thermal atomic layer deposition of Rh on Rh(111) from RhF6 and CH3CH2OH, with RhF6 dosed first, doses: 10 Pa for 2 s then 100 Pa for 10 s, with 5 s purges by a mean-field microkinetic model on RPBE//rev-vdW-DF2 (worse than guessing on published processes) (remark: this model missed its lab check; saturation is unsure, as dense layers rebuild the surface; no growth of Rh, with solid RhF3 favoured; that may be false, as this functional puts deposition too far uphill) => net Rh growth per cycle (100 °C) 0.00 atoms/nm², net Rh growth per cycle (200 °C) 0.00 atoms/nm²